DFT results

At the SevenNet-0 (machine-learned potential) level, Hf2Zr2TiAlN6 (C2) shows a cell volume per atom of 11 Å³ per atom.
At the MACE-MPA-0 (machine-learned potential) level, the (001) face of PdNiSi2 (No. 11) (17.5 Å film) shows an E_surf of 1.6 J m-2.
At the hybrid DFT (HSE06) level, t-HfO2 (under -3% of biaxial strain in the (001) plane) shows a calculated largest gap near E_F of 6.373 eV and a calculated ε(lowest unoccupied) − ε(highest occupied) of 6.373 eV. As measured, unstrained HfO2 (monoclinic, P21/c) has a band gap of 5.7 eV.
At the PET-OMat-S (machine-learned potential) level, a substitutional Cl impurity at the S site (Cl_S) in IrSbS (No. 31) (1 in 8) shows a substitution energy of 0.8 eV.
According to WC, HgZrS3 (No. 167) has a calculated band gap of 0.7 eV.
At the HSE06+D3(BJ) level, the (010) face of In3NPAs (No. 8) (8.1 Å film) shows a calculated smallest direct gap of 1.587 eV.
According to DFT-PBE, a substitutional C impurity at the N site (C_N) in MoN (No. 194) (1 in 16) (remark: doubtful: it includes the strain energy of another functional's geometry) has a substitution energy of 0.3 eV.
According to PW91, the (110) surface of Cu2InAl3 (Fmm2) (4.4 Å film) has a vacuum work function of 4.2 eV.